[Ir(C₅H₇O₂)(H₂O)₄]2+ cation in aqueous media, octahedral, singlet, ligand bound by 2 carbonyl O; ligand, in any protonation state: acetylacetonate by ωB97M-V/SMD//B3LYP-D4 with no outer waters => highest occupied molecular orbital (HOMO) energy -9.182 eV, E(LUMO) (may correspond to a diffuse state) 0.275 eV, ΔE_solv (continuum model) -855.8 kJ/mol, electric dipole moment with respect to the center of mass 4.30 D
aqueous [MoO2(C6H4O2)(C6H5O2)(H2O)]⁻, distorted octahedral, singlet, ligand bound by 3 phenolic O, protonated at phenolic O; ligand, in any protonation state: catecholate by ωB97M-V/SMD//B3LYP-D4 with no outer waters => highest occupied molecular orbital (HOMO) energy -7.847 eV, E(LUMO) (may correspond to a diffuse state) 0.191 eV, ΔE_solv (continuum model) -235.2 kJ/mol, electric dipole moment with respect to the center of mass 9.07 D
[Co(C₃H₄N₂)₂(H₂O)₄]3+ cation in aqueous media, octahedral, singlet, ligand bound by 2 ring N, protonated at ring N ×2; ligand, in any protonation state: imidazole by ωB97M-V/SMD//B3LYP-D4 with no outer waters => highest occupied molecular orbital (HOMO) energy -9.666 eV, E(LUMO) (may correspond to a diffuse state) -1.021 eV, ΔE_solv (continuum model) -1682.1 kJ/mol, electric dipole moment with respect to the center of mass 10.68 D
[Co(C₇H₃NO₄)(H₂O)₃] dissolved in water, distorted octahedral, quartet, ligand bound by 2 carboxyl O and 1 ring N; ligand, in any protonation state: dipicolinate by ωB97M-V/SMD//B3LYP-D4 with no outer waters => highest occupied molecular orbital (HOMO) energy -9.479 eV, E(LUMO) (may correspond to a diffuse state) 0.285 eV, ΔE_solv (continuum model) -227.5 kJ/mol, dipole moment 7.79 D
[Ce(C₄H₅O₆)(H₂O)₆]2+ cation in aqueous media, square antiprismatic, doublet, ligand bound by 1 alcohol OH and 1 carboxyl O, protonated at alcohol O, carboxyl O and coordinated alcohol O; ligand, in any protonation state: L-tartrate by ωB97M-V/SMD//B3LYP-D4 with no outer waters => highest occupied molecular orbital (HOMO) energy -9.096 eV, E(LUMO) (may correspond to a diffuse state) 0.243 eV, ΔE_solv (continuum model) -1091.2 kJ/mol, electric dipole moment with respect to the center of mass 26.98 D
[Au(C₅H₇O₂)(OH)]⁻ in aqueous solution, linear, singlet, ligand bound by 1 C; ligand, in any protonation state: acetylacetonate by ωB97M-V/SMD//B3LYP-D4 with no outer waters => highest occupied molecular orbital (HOMO) energy -8.982 eV, E(LUMO) (may correspond to a diffuse state) 0.885 eV, ΔE_solv (continuum model) -241.4 kJ/mol, electric dipole moment with respect to the center of mass 4.28 D
[Fe(NO₃)₂(H₂O)₃] dissolved in water, pentagonal bipyramidal, quintet, ligand bound by 4 O; ligand, in any protonation state: nitrate by ωB97M-V/SMD//B3LYP-D4 with no outer waters => highest occupied molecular orbital (HOMO) energy -8.827 eV, E(LUMO) (may correspond to a diffuse state) 0.495 eV, ΔE_solv (continuum model) -155.2 kJ/mol, dipole moment 13.19 D
aqueous [Ru(C6H4O2)3]³⁻, octahedral, doublet, ligand bound by 6 phenolic O; ligand, in any protonation state: catecholate by ωB97M-V/SMD//B3LYP-D4 with no outer waters => highest occupied molecular orbital (HOMO) energy -6.586 eV, E(LUMO) (may correspond to a diffuse state) 0.729 eV, ΔE_solv (continuum model) -1442.3 kJ/mol, electric dipole moment with respect to the center of mass 2.50 D
[Co(C₇H₄O₃)(H₂O)₄] dissolved in water, octahedral, quartet, ligand bound by 1 carboxyl O and 1 phenolic O; ligand, in any protonation state: salicylate by ωB97M-V/SMD//B3LYP-D4 with no outer waters => highest occupied molecular orbital (HOMO) energy -7.922 eV, E(LUMO) (may correspond to a diffuse state) 0.553 eV, ΔE_solv (continuum model) -264.5 kJ/mol, dipole moment 21.23 D
aqueous [Ge(C2O4)(H2O)], distorted trigonal pyramidal, singlet, ligand bound by 2 carboxyl O; ligand, in any protonation state: oxalate by ωB97M-V/SMD//B3LYP-D4 with no outer waters => highest occupied molecular orbital (HOMO) energy -10.314 eV, E(LUMO) (may correspond to a diffuse state) 0.405 eV, ΔE_solv (continuum model) -140.9 kJ/mol, dipole moment 14.00 D
[Pb(C₃H₂O₄)(OH)(H₂O)₂]⁻ in aqueous solution, distorted seesaw, singlet, ligand bound by 1 carboxyl O; ligand, in any protonation state: malonate by ωB97M-V/SMD//B3LYP-D4 with no outer waters => highest occupied molecular orbital (HOMO) energy -9.527 eV, E(LUMO) (may correspond to a diffuse state) 0.823 eV, ΔE_solv (continuum model) -360.6 kJ/mol, electric dipole moment with respect to the center of mass 21.94 D
[Y(NO₃)(OH)(H₂O)₅]+ in water, distorted dodecahedral, singlet, ligand bound by 2 O; ligand, in any protonation state: nitrate by ωB97M-V/SMD//B3LYP-D4 with no outer waters => highest occupied molecular orbital (HOMO) energy -10.539 eV, E(LUMO) (may correspond to a diffuse state) 0.436 eV, ΔE_solv (continuum model) -413.8 kJ/mol, electric dipole moment with respect to the center of mass 8.96 D